Computed values

Within DFT (PBEsol), a sheet of TaS2 is found to have a WF of 5.06 eV. Within PBEsol+U, Li6CdO4 (P42/nmc) is found to have an effective mass of electrons of 0.51 m_0. Within DFT (PBE), InBiS2 (P-6m2) (at 1.5 GPa) (remark: doubtful) is found to have an electronic density of states near the Fermi level (within about 0.2 eV) of 0.210 states/eV per atom. Within LDA+U, a 2D sheet of CrCl3 (chromium trichloride) is found to have an electron affinity (EA) of 4.93 eV.